Relaxed structures from a DFT study of the etch step (*NH)(*O)2SiF + HCl(g) → (*NH)(*O)SiClF + *OH (HCl breaking the Si-O back bond; NH in place of one of the site's O neighbours) on α-cristobalite SiO2(101) with 4.9 single silanols per nm²

They can include metastable forms, forms that only their symmetry keeps from distorting, and reference structures, such as a clean host or a free molecule. Many lattices were held, and may come from another functional. Learned potentials proposed many of the starting structures, and made any amorphous part.

A slab (1 Cl, 1 F, 17 H, 1 N, 62 O and 32 Si atoms), relaxed in r2SCAN+rVV10 with the first 40 atoms held:
114
Lattice="12.8567 0 0 -2.0524 12.6918 0 0 0 22.5" pbc="T T F"
H 7.08 2.814 6
H 3.353 5.987 6
H -0.375 9.16 6
H 8.755 12.333 6
H 1.73 0.184 6.474
H 10.859 3.357 6.474
H 7.132 6.53 6.474
H 3.405 9.703 6.474
O 5.86 1.102 7.332
O 2.133 4.275 7.332
O 11.262 7.448 7.332
O 7.535 10.621 7.332
Si 6.589 2.542 7.355
Si 2.862 5.715 7.355
Si -0.866 8.888 7.355
Si 8.264 12.061 7.355
Si 2.254 0.295 7.843
O 9.267 0.518 7.774
Si 11.383 3.467 7.843
O 5.539 3.691 7.774
Si 7.656 6.64 7.843
O 1.812 6.864 7.774
Si 3.929 9.813 7.843
O 10.941 10.037 7.774
O 0 2.816 7.898
O 9.129 5.989 7.898
O 5.402 9.162 7.898
O 1.675 12.335 7.898
Si 5.232 0.017 8.345
O 2.383 1.84 8.29
Si 1.505 3.19 8.345
O 11.512 5.013 8.29
Si 10.634 6.363 8.345
O 7.785 8.186 8.29
Si 6.907 9.536 8.345
O 4.058 11.358 8.29
O 7.806 2.577 8.414
O 4.078 5.75 8.414
O 0.351 8.923 8.414
O 9.481 12.096 8.414
Si 5.378 4.893 8.848
Si 10.78 11.238 8.85
Si 9.104 1.715 8.856
O 10.407 2.672 8.866
O 6.68 5.848 8.867
Si 1.649 8.065 8.851
O 2.954 9.019 8.867
O -0.773 12.194 8.865
O 5.236 0.643 9.836
O 1.563 3.875 9.801
O 10.651 7.022 9.818
O 6.934 10.164 9.831
O 5.193 4.303 10.344
O 1.441 7.483 10.343
O 10.578 10.663 10.343
O 8.914 1.127 10.356
O 0.214 2.164 11.212
Si 4.58 0.385 11.286
Si 0.93 3.612 11.254
O 9.214 5.4 11.273
Si 10.016 6.807 11.284
O 5.477 8.529 11.291
Si 6.294 9.929 11.288
O 1.753 11.658 11.269
O -0.122 4.779 11.609
O 9.019 8.022 11.641
O 5.273 11.147 11.61
O 3.584 1.603 11.655
Si 9.493 1.383 11.853
Si 5.734 4.506 11.854
Si 1.964 7.661 11.865
Si -1.75 10.866 11.86
O 10.982 0.775 12.022
O 3.435 7.019 12.034
O -0.302 10.176 12.043
O 7.2 3.873 12.071
O 9.64 2.966 12.161
O 5.828 6.067 12.248
O -1.555 12.431 12.218
Si 12.523 1.118 12.326
O 2.109 9.226 12.26
O 5.75 0.381 12.406
O 2.113 3.665 12.358
Si 8.738 4.293 12.357
O 11.207 6.796 12.376
Si 4.963 7.424 12.363
O 7.444 9.945 12.416
Si 1.223 10.578 12.365
Si 5.065 12.282 12.739
Si 3.391 2.77 12.765
O 4.734 3.689 12.848
Si -0.354 5.91 12.752
O 0.936 6.885 12.842
Si 8.8 9.14 12.804
O 10.048 10.163 12.849
N 8.445 0.608 12.952
O -0.155 1.792 13.801
H 8.666 0.79 13.926
O 8.846 4.863 13.869
O 5.209 7.96 13.879
O 1.323 11.209 13.858
H 4.916 8.845 14.116
F 4.787 11.523 14.121
H 0.716 1.69 14.21
O 3.018 2.168 14.225
H 9.725 5.074 14.211
O -0.711 5.194 14.167
H 5.98 2.837 14.345
H -0.369 4.304 14.315
O 8.674 8.491 14.276
H 2.19 11.258 14.271
H 7.89 7.963 14.462
H 3.718 1.764 14.751
Cl 6.166 2.077 15.372

A slab (1 Cl, 1 F, 17 H, 1 N, 62 O and 32 Si atoms), relaxed in r2SCAN+rVV10 with the first 40 atoms held:
114
Lattice="12.8567 0 0 -2.0524 12.6918 0 0 0 22.5" pbc="T T F"
H 7.08 2.814 6
H 3.353 5.987 6
H -0.375 9.16 6
H 8.755 12.333 6
H 1.73 0.184 6.474
H 10.859 3.357 6.474
H 7.132 6.53 6.474
H 3.405 9.703 6.474
O 5.86 1.102 7.332
O 2.133 4.275 7.332
O 11.262 7.448 7.332
O 7.535 10.621 7.332
Si 6.589 2.542 7.355
Si 2.862 5.715 7.355
Si -0.866 8.888 7.355
Si 8.264 12.061 7.355
Si 2.254 0.295 7.843
O 9.267 0.518 7.774
Si 11.383 3.467 7.843
O 5.539 3.691 7.774
Si 7.656 6.64 7.843
O 1.812 6.864 7.774
Si 3.929 9.813 7.843
O 10.941 10.037 7.774
O 0 2.816 7.898
O 9.129 5.989 7.898
O 5.402 9.162 7.898
O 1.675 12.335 7.898
Si 5.232 0.017 8.345
O 2.383 1.84 8.29
Si 1.505 3.19 8.345
O 11.512 5.013 8.29
Si 10.634 6.363 8.345
O 7.785 8.186 8.29
Si 6.907 9.536 8.345
O 4.058 11.358 8.29
O 7.806 2.577 8.414
O 4.078 5.75 8.414
O 0.351 8.923 8.414
O 9.481 12.096 8.414
Si 5.377 4.892 8.849
Si 1.648 8.067 8.85
Si 9.104 1.717 8.857
O 10.409 2.67 8.867
O 6.679 5.849 8.866
O 2.956 9.017 8.867
Si 10.779 11.238 8.851
O -0.771 12.189 8.867
O 5.298 0.681 9.815
O 1.549 3.827 9.821
O 10.733 6.979 9.829
O 6.843 10.171 9.842
O 5.176 4.301 10.336
O 1.423 7.509 10.347
O 10.558 10.664 10.342
O 8.912 1.149 10.369
Si 4.575 0.443 11.233
O 0.127 2.106 11.207
O 9.247 5.29 11.171
O 1.916 11.633 11.216
Si 0.891 3.536 11.259
Si 10.087 6.671 11.268
O 5.536 8.458 11.342
Si 6.406 9.821 11.355
O 3.414 1.559 11.463
O -0.14 4.723 11.604
O 9.087 7.859 11.638
Si -1.71 10.831 11.843
Si 9.443 1.405 11.879
Si 5.67 4.438 11.87
Si 1.953 7.658 11.867
O -0.214 10.241 11.916
O 7.164 3.831 12.038
O 3.422 7.006 11.997
O 10.893 0.722 12.085
O 5.565 11.035 12.078
O 9.61 2.965 12.244
Si 12.45 1.078 12.349
Si 8.688 4.293 12.318
O 5.777 5.988 12.317
O 2.121 9.212 12.311
O 7.682 9.781 12.308
Si 1.297 10.609 12.311
O -1.632 12.388 12.269
H 6.493 0.971 12.387
O 2.042 3.582 12.395
O 11.206 6.648 12.429
Si 4.943 7.366 12.396
O 5.579 0.643 12.479
Si 3.326 2.638 12.683
O 4.643 3.581 12.779
Si -0.309 5.822 12.783
O 0.934 6.859 12.832
Si 8.973 8.972 12.806
O 10.23 9.98 12.854
N 8.279 0.785 13.006
Si 5.929 11.851 13.426
H 8.248 1.4 13.818
O -0.206 1.785 13.806
O 8.762 4.973 13.789
O 1.344 11.325 13.776
O 5.13 7.913 13.913
O 2.978 1.877 14.08
H 9.633 5.2 14.138
H 3.307 0.975 14.18
H 0.691 1.722 14.167
O -0.556 5.102 14.214
H 4.626 8.678 14.205
H 2.222 11.362 14.178
H -0.348 4.162 14.281
O 8.829 8.34 14.281
F 7.158 11.321 14.267
H 8.126 7.701 14.43
Cl 4.449 11.605 14.834

A slab (1 Cl, 1 F, 17 H, 1 N, 62 O and 32 Si atoms), relaxed in r2SCAN+rVV10 with the first 40 atoms held:
114
Lattice="12.8567 0 0 -2.0524 12.6918 0 0 0 22.5" pbc="T T F"
H 7.08 2.814 6
H 3.353 5.987 6
H -0.375 9.16 6
H 8.755 12.333 6
H 1.73 0.184 6.474
H 10.859 3.357 6.474
H 7.132 6.53 6.474
H 3.405 9.703 6.474
O 5.86 1.102 7.332
O 2.133 4.275 7.332
O 11.262 7.448 7.332
O 7.535 10.621 7.332
Si 6.589 2.542 7.355
Si 2.862 5.715 7.355
Si -0.866 8.888 7.355
Si 8.264 12.061 7.355
Si 2.254 0.295 7.843
O 9.267 0.518 7.774
Si 11.383 3.467 7.843
O 5.539 3.691 7.774
Si 7.656 6.64 7.843
O 1.812 6.864 7.774
Si 3.929 9.813 7.843
O 10.941 10.037 7.774
O 0 2.816 7.898
O 9.129 5.989 7.898
O 5.402 9.162 7.898
O 1.675 12.335 7.898
Si 5.232 0.017 8.345
O 2.383 1.84 8.29
Si 1.505 3.19 8.345
O 11.512 5.013 8.29
Si 10.634 6.363 8.345
O 7.785 8.186 8.29
Si 6.907 9.536 8.345
O 4.058 11.358 8.29
O 7.806 2.577 8.414
O 4.078 5.75 8.414
O 0.351 8.923 8.414
O 9.481 12.096 8.414
Si 1.644 8.063 8.849
Si 10.78 11.239 8.848
Si 9.104 1.718 8.861
O 10.41 2.67 8.866
Si 5.378 4.893 8.858
O 6.681 5.849 8.864
O 2.954 9.014 8.869
O -0.772 12.192 8.866
O 5.255 0.641 9.831
O 1.567 3.865 9.807
O 10.702 7.029 9.807
O 6.911 10.128 9.854
O 1.375 7.483 10.33
O 10.567 10.67 10.344
O 8.917 1.157 10.373
O 5.201 4.33 10.365
O 0.234 2.121 11.196
O 9.223 5.357 11.166
Si 10.031 6.756 11.237
O 1.779 11.633 11.249
Si 4.605 0.364 11.277
Si 0.936 3.577 11.255
Si 6.292 9.888 11.328
O 5.512 8.475 11.367
O 3.579 1.56 11.629
O -0.139 4.727 11.611
O 9.018 7.966 11.575
O 5.278 11.101 11.674
Si 1.93 7.623 11.842
Si 9.484 1.397 11.879
Si 5.7 4.51 11.9
O 3.393 6.959 11.911
Si -1.746 10.852 11.857
O -0.29 10.18 12.015
O 10.978 0.801 12.056
O 7.193 3.922 12.097
O 9.62 2.98 12.222
Si 12.526 1.116 12.339
Si 8.734 4.325 12.323
O 5.774 6.06 12.347
O 2.081 9.179 12.269
Si 1.246 10.557 12.341
O -1.582 12.407 12.263
O 5.778 0.384 12.388
O 2.104 3.627 12.373
O 11.18 6.742 12.372
Si 4.867 7.402 12.408
O 7.478 9.902 12.437
Si -0.371 5.862 12.746
Si 8.828 9.069 12.738
Si 3.386 2.715 12.751
O 4.694 3.657 12.841
O 0.911 6.843 12.833
O 10.069 10.094 12.836
Si 5.069 12.267 12.775
N 8.459 0.589 12.969
O -0.122 1.817 13.798
O 8.949 5.062 13.769
O 1.417 11.247 13.809
H 8.799 0.605 13.925
O 4.696 8.001 13.888
H 0.782 1.783 14.148
H 9.851 5.013 14.125
H 8.712 7.316 14.145
O 2.989 2.024 14.175
O -0.751 5.148 14.16
O 8.677 8.285 14.171
F 4.794 11.599 14.189
H -0.394 4.265 14.316
H 3.41 1.182 14.385
H 5.384 8.387 14.449
H 1.969 10.779 14.443
H 7.615 8.871 15.341
Cl 6.63 9.341 16.082

A slab (1 Cl, 1 F, 17 H, 1 N, 62 O and 32 Si atoms), relaxed in r2SCAN+rVV10 with the first 40 atoms held:
114
Lattice="12.8567 0 0 -2.0524 12.6918 0 0 0 22.5" pbc="T T F"
H 7.08 2.814 6
H 3.353 5.987 6
H -0.375 9.16 6
H 8.755 12.333 6
H 1.73 0.184 6.474
H 10.859 3.357 6.474
H 7.132 6.53 6.474
H 3.405 9.703 6.474
O 5.86 1.102 7.332
O 2.133 4.275 7.332
O 11.262 7.448 7.332
O 7.535 10.621 7.332
Si 6.589 2.542 7.355
Si 2.862 5.715 7.355
Si -0.866 8.888 7.355
Si 8.264 12.061 7.355
Si 2.254 0.295 7.843
O 9.267 0.518 7.774
Si 11.383 3.467 7.843
O 5.539 3.691 7.774
Si 7.656 6.64 7.843
O 1.812 6.864 7.774
Si 3.929 9.813 7.843
O 10.941 10.037 7.774
O 0 2.816 7.898
O 9.129 5.989 7.898
O 5.402 9.162 7.898
O 1.675 12.335 7.898
Si 5.232 0.017 8.345
O 2.383 1.84 8.29
Si 1.505 3.19 8.345
O 11.512 5.013 8.29
Si 10.634 6.363 8.345
O 7.785 8.186 8.29
Si 6.907 9.536 8.345
O 4.058 11.358 8.29
O 7.806 2.577 8.414
O 4.078 5.75 8.414
O 0.351 8.923 8.414
O 9.481 12.096 8.414
Si 1.643 8.063 8.848
Si 10.781 11.239 8.848
Si 9.104 1.718 8.86
O 10.41 2.671 8.866
Si 5.378 4.893 8.858
O 6.681 5.849 8.864
O 2.954 9.013 8.87
O -0.772 12.193 8.866
O 5.256 0.638 9.832
O 1.568 3.866 9.806
O 10.702 7.028 9.808
O 6.91 10.125 9.856
O 1.365 7.482 10.327
O 10.574 10.672 10.346
O 8.915 1.161 10.373
O 5.202 4.33 10.366
O 0.232 2.121 11.192
O 9.221 5.357 11.167
Si 10.031 6.756 11.237
O 1.776 11.626 11.245
Si 4.602 0.357 11.276
Si 0.935 3.576 11.254
Si 6.288 9.88 11.328
O 5.507 8.468 11.361
O 3.575 1.554 11.627
O -0.14 4.725 11.61
O 9.019 7.967 11.573
O 5.278 11.096 11.677
Si 1.926 7.619 11.837
Si 9.48 1.4 11.878
Si 5.697 4.507 11.902
O 3.389 6.952 11.892
Si -1.747 10.856 11.862
O -0.292 10.186 12.034
O 10.974 0.804 12.053
O 7.191 3.923 12.101
O 9.616 2.982 12.23
Si 12.522 1.12 12.338
Si 8.731 4.328 12.326
O 2.08 9.174 12.264
Si 1.248 10.553 12.345
O -1.587 12.411 12.269
O 5.771 0.374 12.392
O 2.103 3.622 12.373
O 5.768 6.056 12.355
O 11.179 6.74 12.373
Si 4.858 7.396 12.401
O 7.471 9.892 12.442
Si -0.372 5.859 12.746
Si 8.826 9.068 12.739
Si 3.383 2.708 12.75
O 4.693 3.648 12.84
O 0.911 6.839 12.832
O 10.062 10.098 12.835
Si 5.067 12.264 12.776
N 8.453 0.592 12.966
O -0.131 1.828 13.795
O 8.948 5.07 13.771
O 1.43 11.236 13.815
H 8.775 0.642 13.928
O 4.669 8.008 13.873
H 0.772 1.791 14.148
H 9.851 5.022 14.123
H 8.724 7.304 14.126
O 2.986 2.015 14.173
O -0.752 5.143 14.159
O 8.684 8.273 14.168
F 4.798 11.599 14.193
H -0.403 4.256 14.307
H 3.399 1.168 14.378
H 2.059 10.814 14.409
H 5.362 8.286 14.491
H 7.61 8.722 15.372
Cl 6.62 9.01 16.198

A slab (1 Cl, 1 F, 17 H, 1 N, 62 O and 32 Si atoms), relaxed in r2SCAN+rVV10 with the first 40 atoms held:
114
Lattice="12.8567 0 0 -2.0524 12.6918 0 0 0 22.5" pbc="T T F"
H 7.08 2.814 6
H 3.353 5.987 6
H -0.375 9.16 6
H 8.755 12.333 6
H 1.73 0.184 6.474
H 10.859 3.357 6.474
H 7.132 6.53 6.474
H 3.405 9.703 6.474
O 5.86 1.102 7.332
O 2.133 4.275 7.332
O 11.262 7.448 7.332
O 7.535 10.621 7.332
Si 6.589 2.542 7.355
Si 2.862 5.715 7.355
Si -0.866 8.888 7.355
Si 8.264 12.061 7.355
Si 2.254 0.295 7.843
O 9.267 0.518 7.774
Si 11.383 3.467 7.843
O 5.539 3.691 7.774
Si 7.656 6.64 7.843
O 1.812 6.864 7.774
Si 3.929 9.813 7.843
O 10.941 10.037 7.774
O 0 2.816 7.898
O 9.129 5.989 7.898
O 5.402 9.162 7.898
O 1.675 12.335 7.898
Si 5.232 0.017 8.345
O 2.383 1.84 8.29
Si 1.505 3.19 8.345
O 11.512 5.013 8.29
Si 10.634 6.363 8.345
O 7.785 8.186 8.29
Si 6.907 9.536 8.345
O 4.058 11.358 8.29
O 7.806 2.577 8.414
O 4.078 5.75 8.414
O 0.351 8.923 8.414
O 9.481 12.096 8.414
Si 9.103 1.717 8.857
O 10.409 2.67 8.865
Si 5.378 4.891 8.855
O 6.68 5.848 8.864
Si 1.649 8.064 8.853
O 2.954 9.019 8.868
Si 10.779 11.24 8.851
O -0.771 12.19 8.867
O 5.245 0.638 9.832
O 1.567 3.874 9.802
O 10.686 7.021 9.814
O 6.904 10.166 9.833
O 1.433 7.491 10.349
O 8.905 1.146 10.361
O 5.196 4.304 10.351
O 10.565 10.688 10.358
O 0.213 2.144 11.184
Si 0.921 3.599 11.246
O 9.177 5.397 11.206
Si 4.585 0.384 11.278
Si 10.01 6.782 11.252
O 5.493 8.489 11.288
Si 6.25 9.919 11.288
O 1.737 11.663 11.267
O 3.57 1.594 11.618
O -0.148 4.758 11.588
O 9.032 8.024 11.578
O 5.212 11.11 11.636
Si 9.466 1.394 11.866
Si 5.697 4.503 11.882
Si 1.932 7.661 11.881
Si 11.073 10.885 11.881
O 10.964 0.809 12.056
O 7.178 3.902 12.103
O 3.403 7.034 12.066
O -0.334 10.212 12.081
O 9.608 2.982 12.172
Si 12.504 1.156 12.341
Si 8.718 4.318 12.334
O 5.793 6.066 12.267
O 2.046 9.223 12.292
O -1.611 12.438 12.296
O 5.759 0.407 12.391
O 2.084 3.651 12.369
O 11.163 6.757 12.385
Si 4.933 7.429 12.39
O 7.428 9.955 12.399
Si 1.207 10.598 12.374
Si 3.369 2.743 12.746
Si -0.383 5.875 12.741
Si 8.754 9.102 12.749
O 4.672 3.692 12.839
O 0.891 6.868 12.836
Si 5.047 12.272 12.754
O 9.995 10.159 12.864
N 8.455 0.567 12.954
H 8.914 0.409 13.85
O -0.141 1.893 13.781
O 8.941 4.989 13.805
O 1.382 11.285 13.843
O 5.021 8.057 13.878
H 9.847 4.945 14.147
O -0.743 5.133 14.145
H 0.754 1.836 14.151
O 2.972 2.045 14.166
H 5.89 8.258 14.244
O 8.465 8.367 14.164
F 4.775 11.576 14.157
H -0.417 4.231 14.26
H 8.76 7.455 14.276
H 3.375 1.193 14.367
H 2.081 10.929 14.401
H 9.312 11.369 14.404
Cl 8.672 11.967 15.351

A slab (1 Cl, 1 F, 17 H, 1 N, 62 O and 32 Si atoms), relaxed in r2SCAN+rVV10 with the first 40 atoms held:
114
Lattice="12.8567 0 0 -2.0524 12.6918 0 0 0 22.5" pbc="T T F"
H 7.08 2.814 6
H 3.353 5.987 6
H -0.375 9.16 6
H 8.755 12.333 6
H 1.73 0.184 6.474
H 10.859 3.357 6.474
H 7.132 6.53 6.474
H 3.405 9.703 6.474
O 5.86 1.102 7.332
O 2.133 4.275 7.332
O 11.262 7.448 7.332
O 7.535 10.621 7.332
Si 6.589 2.542 7.355
Si 2.862 5.715 7.355
Si -0.866 8.888 7.355
Si 8.264 12.061 7.355
Si 2.254 0.295 7.843
O 9.267 0.518 7.774
Si 11.383 3.467 7.843
O 5.539 3.691 7.774
Si 7.656 6.64 7.843
O 1.812 6.864 7.774
Si 3.929 9.813 7.843
O 10.941 10.037 7.774
O 0 2.816 7.898
O 9.129 5.989 7.898
O 5.402 9.162 7.898
O 1.675 12.335 7.898
Si 5.232 0.017 8.345
O 2.383 1.84 8.29
Si 1.505 3.19 8.345
O 11.512 5.013 8.29
Si 10.634 6.363 8.345
O 7.785 8.186 8.29
Si 6.907 9.536 8.345
O 4.058 11.358 8.29
O 7.806 2.577 8.414
O 4.078 5.75 8.414
O 0.351 8.923 8.414
O 9.481 12.096 8.414
Si 5.379 4.893 8.848
Si 9.105 1.716 8.857
O 10.408 2.673 8.865
O 6.68 5.849 8.866
Si 1.649 8.064 8.852
O 2.953 9.02 8.867
Si 10.779 11.238 8.852
O -0.774 12.192 8.865
O 5.23 0.641 9.835
O 1.554 3.873 9.804
O 10.678 7.032 9.81
O 6.91 10.173 9.829
O 5.206 4.294 10.343
O 1.449 7.474 10.343
O 10.566 10.669 10.349
O 8.919 1.142 10.361
O 0.209 2.166 11.229
O 9.188 5.406 11.206
Si 4.556 0.404 11.281
Si 0.917 3.619 11.256
Si 10.001 6.805 11.25
O 5.462 8.552 11.302
Si 6.261 9.96 11.29
O 1.694 11.695 11.271
O 3.571 1.643 11.622
O -0.143 4.786 11.601
O 9 8.022 11.586
O 5.261 11.191 11.618
Si 9.473 1.409 11.865
Si 5.724 4.535 11.857
Si 1.946 7.677 11.872
Si 11.075 10.863 11.875
O 10.96 0.805 12.054
O 7.194 3.925 12.126
O 3.412 7.045 12.087
O -0.33 10.19 12.069
O 9.629 2.996 12.173
O 5.813 6.101 12.209
O 2.074 9.246 12.237
O -1.602 12.426 12.249
Si 12.505 1.131 12.349
Si 8.742 4.334 12.34
O 5.714 0.406 12.407
O 2.097 3.694 12.363
O 11.16 6.788 12.379
Si 4.944 7.457 12.387
O 7.433 9.98 12.401
Si 1.201 10.599 12.368
Si 3.378 2.79 12.749
Si -0.382 5.917 12.74
O 4.714 3.719 12.847
O 0.895 6.905 12.835
Si 8.754 9.12 12.756
Si 5.034 12.317 12.756
O 10.018 10.126 12.852
N 8.404 0.662 12.954
O -0.15 1.811 13.819
O 8.964 4.991 13.815
H 8.557 0.924 13.923
O 5.073 8.035 13.891
O 1.364 11.23 13.856
H 9.876 4.97 14.145
H 0.741 1.737 14.193
O 2.997 2.16 14.197
O -0.754 5.196 14.154
H 5.956 8.24 14.223
O 8.422 8.379 14.164
F 4.77 11.6 14.151
H 5.871 2.941 14.345
H -0.352 4.337 14.332
H 8.765 7.489 14.3
H 2.146 10.975 14.355
H 3.644 1.609 14.65
Cl 6.214 2.21 15.354

A slab (1 Cl, 1 F, 17 H, 1 N, 62 O and 32 Si atoms), relaxed in r2SCAN+rVV10 with the first 40 atoms held:
114
Lattice="12.8567 0 0 -2.0524 12.6918 0 0 0 22.5" pbc="T T F"
H 7.08 2.814 6
H 3.353 5.987 6
H -0.375 9.16 6
H 8.755 12.333 6
H 1.73 0.184 6.474
H 10.859 3.357 6.474
H 7.132 6.53 6.474
H 3.405 9.703 6.474
O 5.86 1.102 7.332
O 2.133 4.275 7.332
O 11.262 7.448 7.332
O 7.535 10.621 7.332
Si 6.589 2.542 7.355
Si 2.862 5.715 7.355
Si -0.866 8.888 7.355
Si 8.264 12.061 7.355
Si 2.254 0.295 7.843
O 9.267 0.518 7.774
Si 11.383 3.467 7.843
O 5.539 3.691 7.774
Si 7.656 6.64 7.843
O 1.812 6.864 7.774
Si 3.929 9.813 7.843
O 10.941 10.037 7.774
O 0 2.816 7.898
O 9.129 5.989 7.898
O 5.402 9.162 7.898
O 1.675 12.335 7.898
Si 5.232 0.017 8.345
O 2.383 1.84 8.29
Si 1.505 3.19 8.345
O 11.512 5.013 8.29
Si 10.634 6.363 8.345
O 7.785 8.186 8.29
Si 6.907 9.536 8.345
O 4.058 11.358 8.29
O 7.806 2.577 8.414
O 4.078 5.75 8.414
O 0.351 8.923 8.414
O 9.481 12.096 8.414
Si 9.104 1.72 8.853
O 10.409 2.671 8.867
Si 5.377 4.892 8.855
O 6.68 5.846 8.864
Si 1.651 8.066 8.857
O 2.955 9.021 8.864
Si 10.779 11.239 8.85
O -0.771 12.191 8.865
O 5.285 0.625 9.845
O 1.536 3.867 9.806
O 10.641 7.02 9.819
O 6.954 10.141 9.833
O 5.179 4.299 10.345
O 10.568 10.675 10.347
O 8.889 1.138 10.354
O 1.449 7.512 10.361
H 5.284 11.885 11.023
O 0.087 2.2 11.191
Si 0.847 3.629 11.239
O 9.091 5.445 11.232
Si 4.566 0.449 11.278
Si 9.941 6.825 11.256
O 5.52 8.456 11.324
Si 6.219 9.908 11.255
O 1.788 11.7 11.32
O 5.069 11.036 11.43
O 3.48 1.63 11.504
O -0.19 4.823 11.559
O 8.968 8.073 11.58
Si 9.421 1.42 11.872
Si 5.639 4.483 11.889
Si 1.915 7.701 11.905
Si 11.057 10.908 11.873
O 10.892 0.789 12.08
O 9.543 3.007 12.136
O 7.122 3.876 12.119
O 3.381 7.075 12.131
O -0.336 10.271 12.088
O -1.642 12.477 12.228
Si 12.437 1.164 12.335
Si 8.652 4.342 12.342
O 5.744 6.035 12.297
O 2.022 9.26 12.321
O 5.683 0.643 12.432
O 1.997 3.65 12.378
O 11.101 6.796 12.386
Si 4.928 7.423 12.434
O 7.378 10.052 12.389
Si 1.201 10.643 12.408
Si 3.285 2.722 12.696
Si -0.433 5.926 12.726
Si 8.706 9.182 12.737
O 4.589 3.668 12.812
O 0.843 6.914 12.832
O 9.98 10.18 12.84
N 8.421 0.581 12.974
H 6.839 12.425 13.285
Si 6.833 0.639 13.551
O -0.203 1.859 13.794
O 8.885 4.971 13.823
O 5.073 8.046 13.919
O 1.313 11.338 13.88
H 0.704 1.819 14.136
O 2.903 1.953 14.083
O -0.795 5.174 14.125
O 8.356 8.458 14.149
H 3.219 1.049 14.209
H 9.794 4.937 14.155
H 5.966 8.216 14.244
H -0.415 4.299 14.274
H 8.766 7.607 14.341
F 6.59 1.93 14.426
H 2.138 11.186 14.36
Cl 4.513 11.729 14.794

A slab (1 Cl, 1 F, 17 H, 1 N, 62 O and 32 Si atoms), relaxed in r2SCAN+rVV10 with the first 40 atoms held:
114
Lattice="12.8567 0 0 -2.0524 12.6918 0 0 0 22.5" pbc="T T F"
H 7.08 2.814 6
H 3.353 5.987 6
H -0.375 9.16 6
H 8.755 12.333 6
H 1.73 0.184 6.474
H 10.859 3.357 6.474
H 7.132 6.53 6.474
H 3.405 9.703 6.474
O 5.86 1.102 7.332
O 2.133 4.275 7.332
O 11.262 7.448 7.332
O 7.535 10.621 7.332
Si 6.589 2.542 7.355
Si 2.862 5.715 7.355
Si -0.866 8.888 7.355
Si 8.264 12.061 7.355
Si 2.254 0.295 7.843
O 9.267 0.518 7.774
Si 11.383 3.467 7.843
O 5.539 3.691 7.774
Si 7.656 6.64 7.843
O 1.812 6.864 7.774
Si 3.929 9.813 7.843
O 10.941 10.037 7.774
O 0 2.816 7.898
O 9.129 5.989 7.898
O 5.402 9.162 7.898
O 1.675 12.335 7.898
Si 5.232 0.017 8.345
O 2.383 1.84 8.29
Si 1.505 3.19 8.345
O 11.512 5.013 8.29
Si 10.634 6.363 8.345
O 7.785 8.186 8.29
Si 6.907 9.536 8.345
O 4.058 11.358 8.29
O 7.806 2.577 8.414
O 4.078 5.75 8.414
O 0.351 8.923 8.414
O 9.481 12.096 8.414
Si 10.779 11.24 8.848
Si 9.105 1.72 8.855
O 10.409 2.675 8.863
Si 5.377 4.89 8.856
O 6.681 5.844 8.865
Si 1.65 8.065 8.854
O 2.956 9.022 8.875
O -0.769 12.189 8.867
O 5.268 0.636 9.838
O 1.545 3.86 9.81
O 10.646 7.004 9.827
O 6.906 10.139 9.839
O 5.17 4.299 10.347
O 10.571 10.664 10.341
O 8.916 1.157 10.354
O 1.446 7.504 10.356
O 0.135 2.151 11.189
Si 0.877 3.589 11.247
O 9.165 5.362 11.243
Si 4.601 0.406 11.281
Si 9.974 6.767 11.272
O 5.654 8.268 11.255
Si 6.223 9.788 11.26
O 1.899 11.612 11.321
O 3.454 1.521 11.537
O -0.163 4.773 11.59
O 8.977 7.993 11.613
H 4.119 10.409 11.57
O 4.998 10.808 11.572
Si 9.449 1.352 11.876
Si 5.661 4.397 11.89
Si 1.948 7.659 11.889
Si 11.079 10.869 11.863
O 10.934 0.732 12.039
O -0.303 10.228 12.041
O 7.155 3.806 12.054
O 3.423 7.036 12.061
O 9.563 2.928 12.231
O -1.604 12.429 12.246
Si 12.467 1.117 12.328
Si 8.675 4.273 12.349
O 2.079 9.223 12.315
O 5.701 0.61 12.443
O 2.039 3.606 12.374
O 5.747 5.921 12.396
O 11.146 6.764 12.39
Si 4.973 7.333 12.405
O 7.397 10.002 12.366
Si 1.223 10.595 12.399
Si 3.296 2.642 12.707
Si -0.394 5.89 12.744
Si 8.725 9.136 12.738
O 4.634 3.54 12.798
O 0.89 6.877 12.831
O 10.009 10.123 12.825
N 8.47 0.459 12.95
H 6.819 12.229 13.108
Si 6.89 0.56 13.521
O -0.192 1.818 13.787
O 8.837 4.944 13.824
O 5.07 8.061 13.846
O 1.298 11.283 13.874
H 0.71 1.776 14.141
O 2.896 1.909 14.108
H 3.202 1.004 14.245
H 9.715 4.866 14.22
O -0.735 5.161 14.157
H 5.949 8.232 14.206
O 8.367 8.446 14.167
H -0.383 4.273 14.294
H 2.141 11.196 14.341
F 6.714 1.866 14.394
H 8.748 7.583 14.36
Cl 4.497 11.668 14.779
